First-principles data

With r²SCAN, we obtain for MnNiP [P21/m] an electronic density of states at the Fermi level N(E_F) of 0.38 per eV per atom.

With r²SCAN, we obtain for Zn2Ga3Al4 [C2/m] an electronic density of states at the Fermi level N(E_F) of 0.34 per eV per atom.

With r²SCAN, we obtain for NbPt12Ga3 [P4/mmm] an electronic density of states at the Fermi level N(E_F) of 0.48 per eV per atom.

Calculations on CrRuIr2 [P4/mmm] with r²SCAN yield an electronic density of states at the Fermi level N(E_F) of 0.71 per eV per atom.

Calculations on YSn2 [Cmmm] with r²SCAN yield an electronic density of states at the Fermi level N(E_F) of 0.37 per eV per atom.

With r²SCAN, we obtain for BaSr6Mg [Amm2] an electronic density of states at the Fermi level N(E_F) of 0.74 per eV per atom.

Calculations on Sr3YIr8 [R3m] with r²SCAN yield an electronic density of states at the Fermi level N(E_F) of 0.72 per eV per atom.

Calculations on Ba3GaSn3 [C2/m] with r²SCAN yield an electronic density of states at the Fermi level N(E_F) of 0.31 per eV per atom.

With r²SCAN, we obtain for Pd5AlSn [P4/mmm] an electronic density of states at the Fermi level N(E_F) of 0.30 per eV per atom.

Calculations on Cu3NiSe4 [I-42m] with r²SCAN yield an electronic density of states at the Fermi level N(E_F) of 0.71 per eV per atom.

With r²SCAN, we obtain for SrPd2In2 [Pnma] an electronic density of states at the Fermi level N(E_F) of 0.47 per eV per atom.

Calculations on Ba4Y2Cu6O13 [Pmmm] with r²SCAN yield an electronic density of states at the Fermi level N(E_F) of 0.26 per eV per atom.

With r²SCAN, we obtain for Ba3Pd4Si4 [Immm] an electronic density of states at the Fermi level N(E_F) of 0.53 per eV per atom.

Calculations on FeNi9In2 [P4/mmm] with r²SCAN yield an electronic density of states at the Fermi level N(E_F) of 0.54 per eV per atom.

With r²SCAN, we obtain for Co2Zn3Ga7 [C2/c] an electronic density of states at the Fermi level N(E_F) of 0.36 per eV per atom.

With r²SCAN, we obtain for Zr4RhZn3 [P4/mmm] an electronic density of states at the Fermi level N(E_F) of 0.47 per eV per atom.

With r²SCAN, we obtain for Nb4NiP [P4/mcc] an electronic density of states at the Fermi level N(E_F) of 0.72 per eV per atom.

Calculations on Ca3Pd2 [R-3] with r²SCAN yield an electronic density of states at the Fermi level N(E_F) of 0.37 per eV per atom.

With r²SCAN, we obtain for Ni2PtSe4 [P-1] an electronic density of states at the Fermi level N(E_F) of 0.53 per eV per atom.

With r²SCAN, we obtain for ZrNb2Ga2 [P4/mbm] an electronic density of states at the Fermi level N(E_F) of 0.61 per eV per atom.

With r²SCAN, we obtain for FeNi9Cu2 [P4/mmm] an electronic density of states at the Fermi level N(E_F) of 0.70 per eV per atom.

With r²SCAN, we obtain for Sr2AlS8O28 [P21/c] an electronic density of states at the Fermi level N(E_F) of 0.22 per eV per atom.

Calculations on Mg2MoIr5B2 [P4/mbm] with r²SCAN yield an electronic density of states at the Fermi level N(E_F) of 0.22 per eV per atom.

Calculations on PdZn2Al6 [Immm] with r²SCAN yield an electronic density of states at the Fermi level N(E_F) of 0.26 per eV per atom.

With r²SCAN, we obtain for YSc2Mg [Immm] an electronic density of states at the Fermi level N(E_F) of 1.29 per eV per atom.

With r²SCAN, we obtain for Sr2PdAu3Zn4 [P-4m2] an electronic density of states at the Fermi level N(E_F) of 0.42 per eV per atom.

With r2SCAN+rVV10, we obtain for Pu3Br7Cl [P3m1] an electronic density of states at the Fermi level N(E_F) of 0.77 per eV per atom.

With r²SCAN, we obtain for NbIr5 [Cmmm] an electronic density of states at the Fermi level N(E_F) of 0.57 per eV per atom.

With r²SCAN, we obtain for Zr3InC [Cmcm] an electronic density of states at the Fermi level N(E_F) of 0.61 per eV per atom.

With r²SCAN, we obtain for Ni3PdGa3Al [R3] an electronic density of states at the Fermi level N(E_F) of 0.30 per eV per atom.

With r²SCAN, we obtain for Cu2Au3Ge [P4/mmm] an electronic density of states at the Fermi level N(E_F) of 0.27 per eV per atom.

With r2SCAN+rVV10, we obtain for La6CP2S3 [C2/m] an electronic density of states at the Fermi level N(E_F) of 0.31 per eV per atom.